DFT results

| crystal | space group | method | ΔEf [eV atom⁻¹] |
|---|---|---|---|
| AgCoSc2 | P4/mmm, no. 123 | HSE | -0.43 |